Calculated properties

1. orthorhombic Ti₃Ir₂NiIn₂Al [Amm2, orthorhombic], (010) surface, 19.0-Å-thick slab: BLYP vacuum work function 4.00 eV
2. monoclinic TaPt₅ [C2/m, monoclinic], (100) surface, 12.6-Å-thick slab: HSE06 hybrid DFT computed band gap 0.00 eV
3. YSi3 [I4/mmm], Sn substituting for Si (site 2 of 2), 1 in 24: DFT (PBEsol) substitution energy 0.64 eV
4. orthorhombic BaSrSi [Pnma, orthorhombic], (100) surface, 16.8-Å-thick slab: r2SCAN+SOC electron affinity 1.46 eV
5. tetragonal Hf₂PdGe₂ [P4/mbm, tetragonal], (100) surface, 13.1-Å-thick slab: DFT-LDA density of electronic states g(E) within roughly 0.2 eV on either side of the Fermi level 0.572 states/eV per atom
6. tetragonal IrCoGe₄ [P4/mmm, tetragonal], indium-on-iridium substitution, site fraction 1/4: DFT (PBEsol) substitution energy 1.91 eV
7. rhombohedral Zn₂InAl₃O₈ [R3̄m, rhombohedral], neutral oxygen vacancy (next to 3 Al and 1 Zn), supercell size: 28 atoms, reference: pure elements: r2SCAN meta-GGA E_form 6.43 eV
8. triclinic Zn₂CdHg₂Se₂Te₃ [P1, triclinic]: r2SCAN meta-GGA a 7.596 Å, b lattice parameter 8.837 Å, lattice parameter c 9.829 Å, crystal density 6.545 g/cm^3, ⟨dNN⟩ 2.600 Å, average distance from Cd to its 4 nearest neighbors 2.793 Å